Computed values

With r2SCAN+rVV10 on rescaled rev-vdW-DF2 geometries, we obtain for a single F-for-Si substitution 2.1 Å under the terminating Sc plane of ScSi(010) (axes c < a < b, F relaxes off the site) (remark: the same calculation in rev-vdW-DF2 missed its lab check on pure metals) a substitutional formation energy E_f (μ_F from gaseous HF minus 1/2 H2, μ_Si from bulk solid Si) of 0.00 eV and an E_seg (vs. equivalent site 5.4 Å deep, negative when this site is preferred) of -0.17 eV. Calculations on an isolated neutral Mg–Pt atom pair (lowest electronic state found, relative to the separate atoms) with scalar-relativistic ωB97M-V (remark: not checked against measurements; lacks spin-orbit coupling, which matters here) yield a potential energy of interaction with the atoms 0.9 Å apart of 173.7 eV, a potential energy of interaction with the atoms 1 Å apart of 110.3 eV, a potential energy of interaction with the atoms 1.1 Å apart of 70.39 eV, a potential energy of interaction with the atoms 1.2 Å apart of 44.72 eV, a potential energy of interaction with the atoms 1.3 Å apart of 28.33 eV and a potential energy of interaction with the atoms 1.4 Å apart of 17.64 eV. With HSE06 on r2SCAN geometries, we obtain for an O atom (bonded to 4 Zn at 1.90 to 2.10 Å) in amorphous indium-zinc oxide (1:1 In:Zn) (defect-free, quenched sample 1) (remark: such values missed their lab check; a learned potential made the glass) a ¹⁷O quadrupole coupling constant (C_Q) of -2.01 MHz. With PBE0-D3(BJ)//ωB97X-D3(BJ), we obtain for gaseous MnI(CO)3⁻ (doublet, anion of: tricarbonyliodomanganese) a ΔE_elec (quartet − doublet) of 0.26 eV. Calculations on an O atom (neighbours Zn at 1.86 Å (which has 3 O), Zn at 1.92 Å (4 O), In at 2.11 Å (5 O); 3.58 Å from the defect) at an O vacancy (charge +1; the missing O was bonded to 2 Ga and 1 Zn; nearest metals Ga at 1.8 Å, Ga at 1.8 Å, Zn at 2.1 Å, Zn at 2.9 Å and Zn at 3.6 Å) in low-density a-InGaZnO4 model with ρ = 5.24 g·cm⁻³ with HSE06 on r2SCAN geometries (remark: a learned potential made the glass; the structure isn't a minimum in HSE06; this form is never the stable one in HSE06) yield a s-orbital spin population in the atom's PAW sphere of 0.004 electrons and a p spin population ρp inside the atom's PAW sphere of 0.054 electrons. Calculations on N_O in amorphous In-Ga-Zn-O (In:Ga:Zn = 1:3:2) (charge +1, as N bonded to an O, with O bonded to Ga at 1.93 Å, Zn at 2.06 Å, and N bonded to Ga at 1.94 Å, Ga at 1.95 Å, Ga at 1.99 Å) with DFT-r2SCAN (remark: a learned potential made the glass) yield a bond length d(O-N) of 1.498 Å, a highest harmonic wavenumber of the defect with the host atoms frozen of 862 cm-1, a Bader charge of that O of -0.87 e and a Bader charge of that N of -0.99 e. With ωB97X-D3(BJ), we obtain for gaseous AlCl(OH2) (name: aquachloroaluminium) a zero point energy (ZPE) of 0.687 eV, a lowest harmonic frequency of 149 cm-1 and a highest harmonic frequency of 3915 cm-1. Calculations on the gas-phase reaction Al(CH3CH(CH2)CH3)2(N(CH3)2) → Al(CH3CH(CH2)CH3)(N(CH3)2)(CH3) + CH3CHCH2 with r2SCAN+rVV10//PBE0-D3(BJ) (remark: not checked against measurements) yield a molar enthalpy of reaction at 298 K of 80.6 kJ mol⁻¹. Calculations on the reaction MoHCp(CO)3* → MoCp(CO)3* + H* on Mo(110) with r2SCAN+rVV10//rev-vdW-DF2 (remark: this method puts whole depositions too far uphill) yield a ΔEr (each adsorbed species calculated separately) of -1.20 eV. Calculations on interstitial molybdenum diffusion in TiN (titanium mononitride) (Fm-3m, cubic) with optB86b-vdW on r2SCAN geometries (remark: not checked against measurements) yield a barrier to long-range 3D migration of 1.21 eV and a solution energy at the highest saddle point, relative to bulk Mo of 11.60 eV. With r2SCAN ΔSCF, we obtain for an O atom (of a hydroxyl; neighbours Zn at 1.93 Å (which has 4 O), Zn at 2.02 Å (5 O), Zn at 2.38 Å (5 O); H at 0.971 Å; 0.97 Å from the defect) at interstitial H (charge -1; as a hydroxyl; nearest metals Zn at 2.4 Å, Zn at 2.4 Å, Ga at 2.5 Å, Zn at 2.6 Å and Ga at 2.8 Å) in amorphous In-Ga-Zn oxide (In:Ga:Zn = 4:2:3) (remark: a learned potential made the glass; it may ionize in a larger cell; metals trap two of the electrons, and in HSE06 such forms are almost never as stable as charge +1; without the cell's charged background, about 0.2 eV higher per unit of positive charge) a core-electron binding energy shift ΔCEBE of O 1s from the O mean in the defect-free film of 1.04 eV. With r2SCAN+rVV10//PBE0-D3(BJ), we obtain for the gas-phase reaction Al(MeCp)I2 → AlI2 + MeCp (remark: not checked against measurements) a molar enthalpy of reaction at 298 K of 298.1 kJ mol⁻¹.